DFT results

crystal; symmetry; functional; remark; bulk over shear modulus; longitudinal sound speed [km/s]; transverse sound speed [km/s]; mean sound speed [km/s]; Debye temperature [K]; minimum lattice thermal conductivity [W/(m K)]
MgY2La; P4/mmm; r2SCAN; metallic, and in good metals electrons carry most of the heat; 1.76; 3.75; 2.13; 2.37; 222; 0.44
C16H16BLiO20; I-4; r2SCAN+rVV10; -; 1.70; 3.56; 2.04; 2.27; 315; 0.92